Relaxed structures from a DFT study of a free-standing 1.66 nm thick (101) film of IrSi (Pnma); 24 atomic layers, both faces Ir-terminated and cut 0.21 Å above the next Si layer

They can include metastable forms, forms that only their symmetry keeps from distorting, and reference structures, such as a clean host or a free molecule. Many lattices were held, and may come from another functional.

A film (16 Ir and 16 Si atoms), relaxed in PBEsol:
32
Lattice="3.2566 0 0 0 8.3786 0 0 0 29.9" pbc="T T F"
Ir 2.442 7.885 7.629
Ir 0.814 3.692 7.658
Si 2.442 5.457 7.688
Si 2.442 1.857 8.167
Si 0.814 8.241 9.23
Si 0.814 4.638 9.801
Ir 0.814 2.176 10
Ir 2.442 6.394 9.978
Ir 2.442 4.132 11.658
Ir 0.814 8.294 11.677
Si 2.442 1.688 11.863
Si 2.442 6.478 12.407
Si 0.814 4.543 13.382
Si 0.814 0.953 13.904
Ir 2.442 2.721 14.087
Ir 0.814 6.891 14.12
Ir 2.442 0.458 15.78
Ir 0.814 4.628 15.813
Si 2.442 6.397 15.996
Si 2.442 2.807 16.518
Si 0.814 0.872 17.493
Si 0.814 5.662 18.037
Ir 0.814 3.218 18.242
Ir 2.442 7.435 18.223
Ir 0.814 0.956 19.922
Ir 2.442 5.174 19.9
Si 2.442 2.712 20.099
Si 2.442 7.488 20.67
Si 0.814 5.492 21.733
Si 0.814 1.893 22.212
Ir 2.442 3.658 22.242
Ir 0.814 7.843 22.271

A film (16 Ir and 16 Si atoms, net moment 0.4 μB), relaxed in r2SCAN:
32
Lattice="3.2566 0 0 0 8.3786 0 0 0 29.9" pbc="T T F"
Ir 0.814 3.708 7.608
Ir 2.442 7.892 7.595
Si 2.442 5.465 7.652
Si 2.442 1.865 8.138
Si 0.814 8.248 9.191
Si 0.814 4.646 9.76
Ir 0.814 2.185 9.957
Ir 2.442 6.388 9.951
Ir 0.814 8.313 11.65
Ir 2.442 4.137 11.651
Si 2.442 1.694 11.853
Si 2.442 6.483 12.391
Si 0.814 4.549 13.37
Si 0.814 0.956 13.891
Ir 2.442 2.711 14.089
Ir 0.814 6.896 14.101
Ir 2.442 0.454 15.799
Ir 0.814 4.639 15.811
Si 2.442 6.394 16.009
Si 2.442 2.801 16.53
Si 0.814 0.867 17.509
Si 0.814 5.655 18.047
Ir 0.814 3.213 18.249
Ir 2.442 7.416 18.25
Ir 0.814 0.962 19.949
Ir 2.442 5.165 19.943
Si 2.442 2.704 20.14
Si 2.442 7.48 20.709
Si 0.814 5.484 21.762
Si 0.814 1.885 22.248
Ir 2.442 3.642 22.292
Ir 0.814 7.837 22.305
